Computed values

Formula	Space group	Method	Onset of strong absorption (10 per μm) [eV]	Reflectance at 589 nm [%]	Refractive index at 589 nm	Extinction coefficient at 589 nm	Refractive index at 193 nm	Extinction coefficient at 193 nm
YGe2TaO8	#119	LDA	4.198	13.79	2.181	0.000	2.204	0.816
BeS	P42/mnm	B3PW91	6.813	14.01	2.196	0.000	3.048	0.051
CdHgMg3Se5 (cadmium mercury magnesium selenide)	#8	r2SCAN	3.061	17.79	2.439	0.199	2.033	1.786
Sn2Al2AgLiSe8	#44	r2SCAN	2.585	25.40	2.990	0.333	1.936	2.291
VAg3S3Se	#160	SCAN	1.586	23.59	2.723	0.628	1.941	1.161
Sn3PbSe2Te2	Imm2	HSE06	0.954	60.92	4.940	3.909	1.260	1.562
Al2SeSTe	#9	WC	2.759	24.49	2.959	0.000	1.940	2.119
Cs2H2SSe	#2	PBEsol	3.672	10.53	1.961	0.000	2.164	0.730
Cs2CdTiO4 (cesium cadmium titanium oxide)	#82	HSE06	5.773	7.995	1.788	0.000	2.389	0.322
Zn4As7P	P1	HSE06	2.367	33.79	3.776	0.015	1.913	2.711
tellurium(VI) oxide	#167	SCAN	3.016	16.28	2.353	0.018	1.755	0.575
Al4GaAs2Sb3	#8	r2SCAN	2.345	34.76	3.858	0.235	1.023	2.473
Zn8S2TeSe5	#6	PBEsol	2.867	25.67	3.041	0.189	1.735	2.063
YCuSnS3 (yttrium copper tin sulfide)	#40	SOGGA11	2.242	35.99	3.981	0.262	1.630	2.013
Ga2Al3P5 (gallium aluminum phosphide)	#8	HSE06	3.839	24.99	2.999	0.000	2.272	3.082
In3GaAl2P6 (indium gallium aluminum phosphide)	#21	PBEsol	2.330	35.41	3.924	0.231	1.169	2.637